DFT (PBEsol) run on rhombohedral Sc2SnHfO6 [R-3, #148], under 3 GPa finished: directional harmonic mean hole mass ⟨1/m_h*⟩⁻¹ = 1.595 m₀
DFT (PBEsol) run on rhombohedral Al6MoO12 [R-3, #148], [11-20], [1-100] shear strain component = +2.25% (remark: doubtful) finished: directional harmonic mean hole mass ⟨1/m_h*⟩⁻¹ = 0.988 m₀